Simulation summary

When the (310) surface of TiBe (Pm-3m) is calculated with DFT-PBEsol, the electron work function is 4.00 eV.

When ilmenite-type MgGeO3 (R-3, rhombohedral) is calculated with DFT-r2SCAN, the bulk modulus B is 188 GPa. In the lab, it shows a bulk modulus of 195 GPa (ilmenite, powder, isothermal, diamond anvil cell XRD).

We ran r2SCAN+rVV10 on AlCuTeSe (Cc, monoclinic) and found that its theoretical density is 5.12 g cm⁻³, its signed distance to the hull of all other phases (positive above) is 15 meV/atom and its energy of cohesion is 3.82 eV/atom.

When SrSi7N10 (Pc, monoclinic) is calculated with DFT-HSE06, the computed E_gap is 5.35 eV.

We ran DFT-r2SCAN on Ti4Cu3YO12 (Im-3, cubic) and found that its formation energy per atom is -2.66 eV/atom.

We ran DFT-r2SCAN on a (301) slab of ReZnSr2O6 (I4/m, tetragonal) and found that its electron work function is 3.73 eV.

We ran DFT-r2SCAN on GaSr2N (Cmcm, orthorhombic) and found that its theoretical density is 4.39 g cm⁻³, its signed distance to the hull of all other phases (positive above) is 140 meV/atom, its energy of cohesion is 3.35 eV/atom and its density of states at the Fermi energy is 0.40 per eV per atom.

When CdAl2O7B2 (R32, rhombohedral) is calculated with diffusion Monte Carlo on cohesion (with LDA's fixed nodes), the atomisation energy per atom calculated with diffusion QMC is 6.04 eV/atom.

We ran DFT-r2SCAN on MgPd2Sn2 (P-3m1) and found that its theoretical density is 8.00 g cm⁻³, its signed distance to the hull of all other phases (positive above) is 10 meV/atom, its energy of cohesion is 3.81 eV/atom and its density of states at the Fermi energy is 0.18 per eV per atom.

When Cu5O2(AsO4)2 (P-1) is calculated with r2SCANh, the r²SCANh bandgap Eg is 2.25 eV and the minimum direct gap minus fundamental gap from r2SCANh is 0.22 eV.

When Cr2VC2 (Cmc2_1, orthorhombic) is calculated with DFT-PBEsol, the bulk modulus B is 323 GPa.

When LiErS2 (R-3m) is calculated with r2SCAN+rVV10, the mean atomic volume is 19.6 Å3/atom.